alpha-Al2O3 (space group R-3c), Ca on Al's site next to interstitial Cu, charge +2, spin 1, about C1 symmetry, nucleus: O with 1 Cu at 1.92 Å and 4 Al at 1.93 to 2.13 Å, 1.92 Å from the atom with the most spin / r²SCAN on HSE06 geometries (remark: in a test radical the isotropic part was over 25% off the all-electron value) / isotropic ¹⁷O hyperfine coupling a: -21.7 MHz / axial ¹⁷O hyperfine coupling b (A∥ = a + 2b): -14.6 MHz
monoclinic HfO2 (space group P2_1/c, no. 14), (S_O + Sr_Hf) complex, charge +1, spin 1/2, on the O site with 3 Hf at a mean 2.08 Å, about C1 symmetry, nucleus: O with 1 S at 2.03 Å and 3 Hf at 2.15 to 2.21 Å, 2.03 Å from the atom with the most spin / PBEsol on HSE06 geometries (remark: this charge is never the stable one) / isotropic ¹⁷O hyperfine coupling a: -37.4 MHz / axial ¹⁷O hyperfine coupling b (A∥ = a + 2b): -30.8 MHz / quadrupole coupling eQVzz/h of ¹⁷O: -4.09 MHz / net spin on the atom (in its Voronoi cell): 0.193 electrons
monoclinic ZrO2 (space group P2_1/c, no. 14), (N_O + Nb_Zr) complex, charge -1, spin 1/2, on the O site with 4 Zr at a mean 2.21 Å, about C1 symmetry, nucleus: O with 1 Nb at 2.03 Å and 2 Zr at 2.08 to 2.14 Å, 2.03 Å from the atom with the most spin / DFT-HSE06 / isotropic ¹⁷O hyperfine coupling a: 3.75 MHz / axial ¹⁷O hyperfine coupling b (A∥ = a + 2b): -3.28 MHz / quadrupole coupling eQVzz/h of ¹⁷O: -1.51 MHz / field-gradient asymmetry η: 0.42 / net spin on the atom (in its Voronoi cell): 0.029 electrons / net p spin on the atom (in its PAW sphere): 0.002 electrons
HfZrO4 (space group Pc), Si on Hf's site next to interstitial O, polar orthorhombic phase, Hf and Zr in alternate (001) planes, charge +1, spin 1/2, about C1 symmetry, nucleus: O with 1 O at 1.31 Å, 1 Hf at 2.28 Å and 1 Zr at 2.31 Å, 1.31 Å from the atom with the most spin / r²SCAN on HSE06 geometries (remark: this charge is never the stable one; in a test radical the isotropic part was over 25% off the all-electron value) / isotropic ¹⁷O hyperfine coupling a: -39.2 MHz / axial ¹⁷O hyperfine coupling b (A∥ = a + 2b): -54.3 MHz